Computed values

Ba<sub>2</sub>Y<sub>2</sub>O<sub>5</sub> (C2/m) by DFT-r2SCAN -> rms displacement along one axis at 298 K (Ba) 0.084 Å, rms displacement along one axis at 298 K (Y) 0.071 Å, rms displacement along one axis at 298 K (O) 0.091 Å